First-principles data

We ran HSE06@PBE on GaLiAsCl in I2_12_12_1 ((010) in-plane biaxial strain of -1%) and found that its calculated band gap is 1.89 eV.

We ran WC on spinel Ni2FeS4 and found that its calculated band gap is 0.00 eV.

We ran HSE on ordered CdSe0.5Te0.5 in P3m1 ((0001) in-plane biaxial strain of +1.5%) and found that its calculated band gap is 1.06 eV.

When cubic strontium fluoride ((110) in-plane biaxial strain of -2%) is calculated with GW (G₀W₀@PBE), the calculated band gap is 10.23 eV.

When Bi2ScAlO6 in P4/mmm (at 2 GPa) is calculated with PBE0, the calculated band gap is 2.50 eV.

We ran GW (G₀W₀@PBE) on ordered KTa0.5Nb0.5O3 in P4mm ((001) in-plane biaxial strain of -2%) and found that its calculated band gap is 3.07 eV. In experiments on unstrained KTa0.5Nb0.5O3 (alloy), the band gap is 3.6 eV.

When WMoN2 in P-3m1 is calculated with GGA-PBEsol, the calculated band gap is 0.00 eV.

When HgZnSe2 in C2/m is calculated with HSE, the calculated band gap is 0.00 eV.